Simulation summary

beta-Si3N4, Ge_Si-Ti_Si associate, charge 0
functional: r2SCAN
Bader effective charge of an individual N atom at a distance of 3.0 Å from the defect center: -2.10 e
Bader effective charge of an individual N atom at a distance of 3.1 Å from the defect center: -2.08 e
Bader effective charge of an individual Si atom at a distance of 3.7 Å from the defect center: 3.12 e
Bader effective charge of an individual N atom at a distance of 3.9 Å from the defect center: -2.33 e
mean Bader charge on 2 Si atoms at 3.9 Å from the defect centre: 3.12 e
Bader effective charge of an individual Si atom at a distance of 4.2 Å from the defect center: 3.11 e